Simulation summary

At the r²SCAN+rVV10 level, the (102) Hf₄RhCu surface [No. 123] shows a specific surface energy of 2.28 J/m2. At the r²SCAN+rVV10 level, CaMn₂F₆ [No. 162] shows a shear modulus μ of 27 GPa and a Young modulus of 73 GPa. At the r2SCAN level, TiCoSi [No. 62] shows a bulk modulus B0 of 186 GPa. At the r2SCAN level, MnRu6Al5 [Cmmm] shows a magnetic moment of 0.00 Bohr magnetons per atom. At the r2SCAN level, Au₅Sn₂ [No. 15] shows a bulk modulus B0 of 84 GPa. At the r²SCAN+rVV10 level, the (310) surface of Sc4ZrO [C2/c] shows a specific surface energy of 1.65 J/m2. According to r²SCAN+rVV10, Rh2CuZn3 [Cmmm] has a formation energy of -0.40 eV atom⁻¹. At the r²SCAN+rVV10 level, ThSbSe [No. 129] shows a theoretical VBM–CBM gap of 0.00 eV. According to r2SCAN, Y2Te3 [Fddd] has a H₂O adsorption energy with the functional used in this calculation of -0.96 eV. At the r²SCAN+rVV10 level, Ag₂CdSiTeS₃ [No. 8] shows a mean atomic volume of 23.7 Å3/atom. According to r²SCAN+rVV10, CsTmCdTe₃ [No. 63] has a crystal density of 6.08 g/cm³ and a formation energy ΔEcp relative to the most competing phases of -17 meV per atom. Experiment gives it a density of 6.036 g/cm³ (orthorhombic, calculated from X-ray cell). According to r2SCAN, the (023) Co₁₃Ir₂ surface [No. 2] has a specific surface energy of 2.28 J/m2. At the r2SCAN level, InGa₂AlO₆ [No. 15] shows a r2SCAN-calculated ε_inf of 3.64. At the r2SCAN level, Mn₇Fe [No. 229] shows a mean atomic volume of 13.7 Å3/atom. According to r2SCAN, ZrGe [No. 63] has a surface energy γ of the lowest-energy face in its most stable termination of 1.18 J/m2 and a work function Φ for the most stable facet and termination of 4.38 eV. At the HSEsol level, Sr₂ZnP₂ [No. 36] (no spin) shows a mean atomic volume of 24.6 Å3/atom. According to r2SCAN, Ni₂NbIn [No. 225] has a shear modulus μ of 58 GPa and a Young modulus of 157 GPa. At the r2SCAN level, the (110) surface of DyPd2Sn [Fm-3m] shows an electron work function of 3.49 eV. At the DD-RSH-CAM, as a correction to r²SCAN level, the (010) Ca₂PO₃N surface [No. 62] (remark: about 1.6 eV less on a face of like energy) shows a DD-RSH-CAM electron affinity of 0.02 eV and a DD-RSH-CAM ionization potential of the most stable surface of 6.83 eV. At the r²SCAN+rVV10 level, chalcopyrite-type ZnSnP₂ shows a shear modulus μ of 44 GPa and a Young modulus of 110 GPa. According to r2SCAN, the dilute limit of Zn doping in Ti₄N₅ [No. 87] has a Zn solution energy E_sol of 0.84 eV, a heat of solution of zinc at its solubility limit of 1.12 eV and a Zn impurity relaxation volume Ω_rel of 3.4 Å³. According to r2SCAN, β-SnB₄O₇ has a flatness of the minimum-surface-energy crystal shape of 1.123, an area fraction of the dominant facet family in the Wulff shape of 36 %, a weighted surface energy γ̄ (Wulff shape) of 0.66 J/m2 and a formation energy of a 5 nm nanoparticle of -2.319 eV atom⁻¹. At the r2SCAN level, Ni3In2Se2 [R-3m] shows a crystal density of 7.77 g/cm³, a formation energy ΔEcp relative to the most competing phases of 27 meV per atom and an electronic DOS g(EF) of 0.51 per eV per atom. At the r²SCANh level, SrCa₇Nb₁₆O₃₂ [No. 8] shows a mean atomic volume of 12.6 Å3/atom.